Simulation summary

We ran HSE06 on r2SCAN geometries on an In atom (bonded to 5 O and 1 H; to 5 O without the defect; 1.93 Å from the defect) at an O vacancy holding two H (charge 0; as one H on metal and a hydroxyl; the missing O was bonded to 3 In; nearest metals In at 2.0 Å, In at 2.1 Å, In at 2.3 Å, Zn at 3.0 Å and Zn at 3.2 Å) in amorphous InGaZnO4 (remark: such values missed their lab check, which had only other elements; a learned potential made the glass; it may ionize in a larger cell; includes a lasting rearrangement of the glass) and found that its ¹¹⁵In quadrupolar coupling constant C_Q is 176 MHz.